First-principles data

[r²SCANh] Cd15PbGe8Si8P32 (P1): calculated energy band gap = 1.07 eV
[DD-r²SCANH with spin-orbit coupling] cubic Ni3Th3Sb4 (I-43d, cubic): calculated energy band gap = 0.93 eV
[r2SCAN] tetragonal MoNbSb (P4/nmm, tetragonal): mass per unit volume = 8.52 g/cm^3, E_coh per atom = 4.93 eV/atom, D(E_F) = 0.531 per eV per atom
[optB86b-vdW] rhombohedral Hg2Ag5 (R-3m, rhombohedral): calculated energy band gap = 0.00 eV
[PBEsol] tetragonal Al4GeP3(201) (P-4m2, tetragonal): E_surf = 0.89 J/m^2
[r²SCAN+rVV10] (COS)(CO2)7 (P21), (10-1) surface: E_surf = 0.12 J/m^2
[r2SCAN] tetragonal iron monoaluminide(101) (P4/mmm, tetragonal): work function φ = 4.74 eV
[r²SCAN+D4] orthorhombic MoTiTe4 (Pmn21, orthorhombic): net spin moment = 0.00 μB/atom
[r²SCAN+rVV10] orthorhombic WCs2O3 (Immm, orthorhombic) (remark: the magnetic order is undecided): largest site-resolved magnetic moment = 0.22 Bohr magnetons, magnetic polarization J = 0.05 T, abs((N_↑ − N_↓)/(N_↑ + N_↓)) at E_F = 12 %
[r2SCAN] orthorhombic digallium trisulfide (C2221, orthorhombic): mass per unit volume = 3.63 g/cm^3, energy above the convex hull of competing phases = 18 meV/atom, E_coh per atom = 3.68 eV/atom; vs observed: Ga2S3 (Cc): cohesive energy = 3.92 eV per atom (heats of formation); Ga2S3 (α, monoclinic, Cc): density = 3.74 g/cm³
[r2SCAN] orthorhombic RbCs (Pmma, orthorhombic): mass per unit volume = 1.68 g/cm^3, energy above the convex hull of competing phases = -4 meV/atom, E_coh per atom = 0.73 eV/atom, D(E_F) = 0.74 per eV per atom
[r2SCAN] LiWP (P4/nmm): average volume per atom = 15.9 Å³ per atom
[r2SCAN] monoclinic ScBe3Zn3Mg6LiS14 (Pm, monoclinic): formation enthalpy = -1.43 eV/atom
[r2SCAN] rhombohedral Sc2YCsTe4 (R-3m, rhombohedral): average volume per atom = 32.0 Å³ per atom
[r2SCAN] hexagonal Zr2LuAs3 (P63/mmc, hexagonal): rigidity modulus = 69 GPa, Young's modulus (Y) = 171 GPa
[r²SCAN+rVV10] Ba4GeTe2 (I-42d), (001) surface: E_surf = 0.60 J/m^2